DFT results

Crystal; Symmetry; Method; Net magnetic moment [μB per atom]
BiSbO3; P41; DFT-r2SCAN; 0.00